Simulation summary

Q: What does r2SCAN give for the (40-1) surface of La2Ni (C2/m) (remark: perhaps lowered by a distortion)?
A: The specific surface energy is 0.65 J/m^2.

Q: What does r2SCAN give for ScPdGa (Pnma)?
A: The crystal elongation from the Wulff construction is 1.02, the flatness of the crystal's equilibrium form is 1.23, the Wulff area ratio A_{hkl}/A_total for the dominant form is 28 %, the average surface energy γ_avg of the Wulff particle is 1.417 J/m^2, the nanoparticle formation energy (size 5 nm) is -0.699 eV per atom and the sphericity Ψ of the equilibrium particle shape is 0.94.

Q: What does r2SCAN give for an isolated Au impurity in ScTi₄N₆ (Cmcm)?
A: The enthalpy of solution of Au substituting for Ti is 3.89 eV, the E_sol(Au_Ti) at the solubility limit is 3.89 eV and the volume change per Au atom substituting for Ti is 8.3 Å³.

Task: estimate the r2SCAN result for CaGaO(BO3) (Ccc2).
Answer: calculated VBM–CBM gap 4.68 eV